Simulation summary

## (110) rock salt MgO surface, 13.5 Å film
HSEsol results
calculated Eg (direct): 3.497 eV
measured: bulk MgO (Fm-3m): band gap = 7.6 eV

## tetragonal ZrOS (P4/nmm), (101) surface, 9.3 Å film
PBE0 results
calculated Eg (direct): 2.969 eV